Computed values

Calculations on the In(Al) defect in alpha-Al₂O₃ (R3̄c) (total magnetic moment 1 μB for q = -1 and 0 μB for q = -2) with HISS (remark: one charge is never the lowest (negative U); this method missed its lab check) yield a trap level E_t − E_v (2-/-) of 8.21 eV and a trap depth E_c − E_t (2-/-) of 1.23 eV. With HSE06, we obtain for the (Pt(Si) + Al(Si)) complex in Si-I (lowest-energy configuration for each charge state) (remark: the spin is unsure) a trap level E_t − E_v (-/0) of 0.64 eV, a pressure coefficient of the (0/-1) charge transition level with respect to the valence band edge of -8 meV/GPa and a pressure coefficient of the energy separation from the (0/-1) level up to the CBM of -10 meV/GPa.